We ran HSE06 on NbZn₂Al (space group P4/mmm) and found that its E_f is -0.33 eV atom⁻¹.